First-principles data

## Hf2Sn [I4/mmm]
PBEsol results
formation energy: -0.4 eV/atom

## FePtNi2 [I-4m2]
SevenNet-0 (machine-learned potential) results
shear modulus (Hill average): 34.65 GPa
Young's modulus (Hill average): 97.00 GPa
elastic constant C11: 174.2 GPa
elastic constant C12: 142.5 GPa
elastic constant C13: 158.7 GPa
elastic constant C33: 208.2 GPa

## RuNiPt4 [Amm2]
HSE06 results
density of states within about 0.4 eV of the Fermi level: 0.544 states/eV per atom
spin polarisation near the Fermi level: -7.03 %
largest spin moment on one atom: 1.794 μB

## Au2MnRhS4 [P2/c], 2/2 superlattice
AM05 results
magnetic moment: 0.3 μB/atom

## CsScCdS3 [Cmcm]
PET-OMat-S (machine-learned potential) results
elastic Debye temperature: 220.9 K

## Ta2Pd5Ir5 [P2/c], 2/2 superlattice
PBEsol results
density of states within about 0.4 eV of the Fermi level: 0.729 states/eV per atom

## LaBrClI [P-1], 2/2 superlattice
HSE06 results
calculated band gap: 4.0 eV

## ReSSe [F-43m]
r2SCAN results
hole mass (harmonic mean over directions): 0.533 m_e

## Nb2IrPtSi2 [P21/c], 2 + 2 superlattice
HSE06 results
density of states within about 0.4 eV of the Fermi level: 0.317 states/eV per atom

## LaPtAuZn2 [P4/nmm]
mBEEF results
density of states within about 0.4 eV of the Fermi level: 0.560 states/eV per atom

## CoAgCu4 [C2/m], 2 + 2 superlattice
MACE-MPA-0 (machine-learned potential) results
formation energy: 0.2 eV/atom

## Re2S2TeSe [P-4m2], 2 + 2 superlattice
r2SCAN results
remark: doubtful: the gap is so narrow that the bands may be inverted
electron effective mass: 0.39 m_e